| Compound | Symmetry | System | Theory | Remark | Surface energy [J m-2] |
|---|---|---|---|---|---|
| tetragonal intermetallic VRh2Ga | P4/mmm, tetragonal | (110)-oriented surface, 5.9 Å film | hybrid DFT (HSE06) | doubtful: it includes the strain energy of another functional's geometry | 2.13 |
| tetragonal strontium calcium bismuth sulfide Sr2Ca2Bi2S | I4/mmm, tetragonal | (100)-oriented surface, 12.9 Å film | DFT (r2SCAN) | - | 0.65 |
| trigonal niobium titanium carbide NbTi2C3 | P-3m1, trigonal | (10-10)-oriented surface, 8.0 Å film | DFT-PBEsol | - | 3.98 |
| orthorhombic barium magnesium germanide Ba3MgGe2 | Ibam, orthorhombic | (010)-oriented surface, 7.7 Å film | DFT (r2SCAN) | - | 0.43 |
| tetragonal intermetallic MgNb2Ir3 | P4/mmm, tetragonal | (101)-oriented surface, 11.3 Å film | rVV10 | doubtful: it includes the strain energy of another functional's geometry | 2.54 |
| ZrPt5Zn4 | P4/mmm | (110) surface, 8.2 Å film | vdW-DF3-opt2 | doubtful: it includes the strain energy of another functional's geometry | 1.79 |
| rhombohedral ordered In0.5Ga0.5O | R-3m, rhombohedral | (10-10)-oriented surface, 3.5 Å film | MACE-MPA-0+D3(BJ) (machine-learned potential) | - | 1.09 |
| orthorhombic manganese aluminum germanide MnAl2Ge | Cmcm, orthorhombic | (001)-oriented surface, 11.8 Å film | HSE12 | doubtful: it includes the strain energy of another functional's geometry | 1.25 |
| rock-salt YSe | Fm-3m | (001) surface, 14.2 Å film | DFT (LDA) | doubtful: it includes the strain energy of another functional's geometry | 0.75 |
| YAlC | Cmcm | (110) surface, 16.2 Å film | r2SCAN+SOC | doubtful: it includes the strain energy of another functional's geometry | 2.17 |
| tetragonal intermetallic Sc3Cu2Al | P4/mmm, tetragonal | (101)-oriented surface, 6.1 Å film | DFT-PBEsol | - | 1.71 |
| tetragonal TaAsO5 | P4/n, tetragonal | (100)-oriented surface, 16.6 Å film | DFT-PBEsol | - | 1.15 |
| tetragonal ordered Ga0.2Al0.8As0.6Sb0.4 | I-4m2, tetragonal | (100)-oriented surface, 6.2 Å film | DFT-PBEsol | - | 0.72 |
| Ca2CuFeO3Se | P4/nmm | (100) surface, 5.7 Å film | DFT (r2SCAN) | - | 0.90 |
| rhombohedral strontium lanthanum phosphide SrLa2P | R3m, rhombohedral | (11-20)-oriented surface, 6.1 Å film | r2SCAN+rVV10+SOC | doubtful: it includes the strain energy of another functional's geometry | 0.82 |
| rhombohedral intermetallic CaRuGa2 | R-3m, rhombohedral | (11-20)-oriented surface, 10.5 Å film | DFT (r2SCAN) | - | 1.34 |
| cubic tantalum dihydride | Fm-3m, cubic | (111)-oriented surface, 10.4 Å film | hybrid DFT (HSE06) | doubtful: it includes the strain energy of another functional's geometry | 1.10 |
| Mg3Ir2CuIn3 | P-62m | (10-10) surface, 19.8 Å film | DFT (r2SCAN) | - | 1.33 |
| monoclinic intermetallic Nb6Mo | C2/m, monoclinic | (100)-oriented surface, 5.1 Å film | DFT (LDA) | doubtful: it includes the strain energy of another functional's geometry | 2.87 |
| orthorhombic ordered Ta0.25Nb0.75O2 | Immm, orthorhombic | (001)-oriented surface, 7.0 Å film | optPBE-vdW | doubtful: it includes the strain energy of another functional's geometry | 1.11 |
| orthorhombic scandium nickel phosphide ScNiP | Pnma, orthorhombic | (100)-oriented surface, 6.3 Å film | DFT (r2SCAN) | - | 2.14 |
| orthorhombic intermetallic CaNiGa2 | Cmcm, orthorhombic | (001)-oriented surface, 10.3 Å film | r2SCAN+rVV10 | - | 1.44 |
| tetragonal intermetallic CaSc2Pd2 | P4/mbm, tetragonal | (100)-oriented surface, 3.9 Å film | PET-MAD-S 1.6 (machine-learned potential) | - | 1.23 |
| Sc6In2N | Fm-3m | (111) surface, 5.1 Å film | HISS | doubtful: it includes the strain energy of another functional's geometry | 1.26 |
| ilmenite-type sodium manganese trichloride | - | (10-11)-oriented surface, 10.8 Å film | hybrid DFT (HSE06) | - | 0.24 |
| orthorhombic GaB2As2Sb | Imm2, orthorhombic | (100)-oriented surface, 5.3 Å film | mBEEF | doubtful: it includes the strain energy of another functional's geometry | 0.78 |
| orthorhombic intermetallic NbW2 | Cmmm, orthorhombic | (010)-oriented surface, 13.5 Å film | PET-MAD-S 1.6 (machine-learned potential) | - | 2.84 |
| orthorhombic tantalum titanium carbide Ta2Ti3C5 | Immm, orthorhombic | (010)-oriented surface, 8.7 Å film | r2SCAN+D3(BJ)-ATM | - | 1.98 |
| TaPt8 | I4/mmm | (001) surface, 5.9 Å film | DFT (LDA) | doubtful: it includes the strain energy of another functional's geometry | 2.92 |
| monoclinic intermetallic Pt2AuAg8 | C2/m, monoclinic | (001)-oriented surface, 6.1 Å film | DFT (r2SCAN) | - | 1.46 |
| tetragonal intermetallic Ag3Cu | P4/mmm, tetragonal | (110)-oriented surface, 8.0 Å film | optB86b-vdW | doubtful: it includes the strain energy of another functional's geometry | 1.25 |
| rhombohedral InTeS2 | R-3m, rhombohedral | (10-10)-oriented surface, 10.9 Å film | hybrid DFT (HSE06) | doubtful: it includes the strain energy of another functional's geometry | 0.27 |